Formula & Space group & System & Method & Remark & Result \\
\hline
copper chromium disulfide & R3m, No. 160 & (11$\bar{2}$0) slab, film thickness 6.9 Å & AM05 & doubtful: it includes the strain energy of another functional's geometry & surface energy γ 0.74 J/m2 \\
MoSiGe & Cmmm, No. 65 & - & r2SCAN & - & volume per atom 14.2 Å³ per atom \\
rhombohedral InGaAl3Sb5(11-20) & R3m & 4.4 Å film & LDA & - & electron affinity χ 3.70 eV \\
V$_{4}$FeCo$_{3}$Pt$_{2}$Ni$_{6}$ & C2, No. 5 & - & PBEsol & - & volume per atom 11.6 Å³ per atom \\
Sr$_{2}$NiAuAl$_{4}$ & Pm, No. 6 & - & vdW-DF2 & - & density of states within about 0.4 eV of the Fermi energy 0.464 states/eV per atom \\
BaCu4As2 & R-3m & (10-10) surface, 6.0 Å film & HSE06 & doubtful: it includes the strain energy of another functional's geometry & surface energy γ 0.91 J/m2 \\
Eu2IrPt3 & R-3m & - & r2SCAN & - & formation energy -0.96 eV/atom \\
rock-salt uranium monoantimonide & - & neutral uranium monovacancy ($\mathrm{V_{U}}$), 32-atom simulation cell & PBEsol & - & average nearest-neighbor outward relaxation at the defect site -0.101 Å; maximum change in position of a host atom 0.101 Å \\